Computed values

Formula & Space group & System & Theory & Result \\
\hline
Sc4RhAu2Ag(11-20) surface & R-3m, No. 166 & 11.8 Å thick film & SevenNet-0 (machine-learned potential) & E_surf 0.8 J m-2 \\
HfPtSi & P21/m, No. 11 & neutral platinum self-interstitial, 36-atom simulation cell & HSE06 & near-Fermi-level density of states (DOS, window half-width ≈ 0.4 eV) 0.238 states/eV per atom \\